* Ba2Pd2Bi (Immm, orthorhombic): r2SCAN+rVV10 Ba-site V_zz 8.46 ×10²¹ V/m², asymmetry parameter η of the Ba EFG tensor 0.49, size of the Ba NMR quadrupolar coupling C_Q 48.3 MHz, highest nuclear quadrupole resonance frequency of barium 25.1 MHz, Pd-site V_zz 12.9 ×10²¹ V/m², asymmetry parameter η of the Pd EFG tensor 0.22